Task: estimate the r2SCAN on r2SCAN+rVV10 geometries result for an Al atom (in CH4Al; bonded to H and C, and to 2 O of the surface) of reacted AlMe (turned into CH4Al (with H from the slab, on O)) on hydroxylated α-Al$_2$O$_3$(0001) (15.3 bridging OH/nm²) (areal coverage of 0.73 per square nanometer) (remark: other products may be lower).
Answer: Bader charge of Al (ground state) 2.36 e, Bader charge of Al (with the core hole, counting its charge) 2.56 e and adsorbate's gain of Bader electrons with the core hole (which overstates the charge transfer) 0.29